Within HSE, a neutral ruthenium antisite on the magnesium site (Ru_Mg) in tetragonal Ru2MgGe2 (P4/mbm) (supercell of 30 atoms) is found to have a DOS within ~0.4 eV of EF of 0.327 states/eV per atom.
Within r2SCAN+rVV10, a neutral manganese antisite on the aluminum site (Mn_Al) in orthorhombic AlMnSc (Imma) (supercell of 36 atoms) is found to have a DOS within ~0.4 eV of EF of 0.943 states/eV per atom, a spin polarisation near the Fermi level of -41.15 %, a total magnetization of the cell of 32.69 Bohr magnetons and a highest spin magnetic moment among all atomic sites of 3.131 Bohr magnetons.